Crystal, System, Functional, Result
A-type lanthanum(III) oxide, "silicon-nitrogen pair (Si_La–N_O), charge +3, spin 1/2, on the O site with 4 La at a mean 2.39 Å, about C1 symmetry, nucleus: La with 7 O at 2.30 to 2.86 Å, 3.63 Å from the atom with the most spin", DD-PBE0 on HSE06 geometries, spin density integrated over the atom's Voronoi cell 0.003 electrons
baddeleyite-type hafnium dioxide, "tungsten-calcium pair (W_Hf–Ca_Hf), charge -1, spin 1/2, about C1 symmetry, nucleus: W with 7 O at 1.90 to 2.22 Å, part of the defect and with the most spin", HSE, spin density integrated over the atom's Voronoi cell 0.747 electrons; atomic s spin population ρs (PAW sphere) 0.040 electrons; atomic p spin population ρp (PAW sphere) 0.003 electrons; d contribution to the site's PAW-sphere spin magnetisation 0.726 electrons; atomic f spin population ρf (PAW sphere) 0.001 electrons